Calculated properties

Q: What does r2SCAN+rVV10 give for an MFM capacitor at V = 0 (film: Pca21 Hf0.5Zr0.5O2 (001), both electrodes: RuO2 (100) with O termination) (8 cation planes thick, ordered alloy, rutile RuO2 strained to fit the film, abrupt single-domain model, polarization counted from cubic fluorite, with 1/2 O added for each outermost cation at its top interface, polarized toward the top interface, at the interface that the polarization points toward) (remark: not checked against measurements; the film reconstructed here)?
A: The density of atomic contacts across the interface between film-side Zr and electrode-side O is 5.0 per nm², the smallest interatomic separation between film-side Zr and electrode-side O is 2.22 Å, the mean contact distance between the film's zirconium and the electrode's oxygen atoms is 2.35 Å, the density of atomic contacts across the interface between film-side Zr and electrode-side Ru is 7.6 per nm², the smallest interatomic separation between film-side Zr and electrode-side Ru is 2.86 Å and the mean contact distance between the film's zirconium and the electrode's ruthenium atoms is 3.41 Å.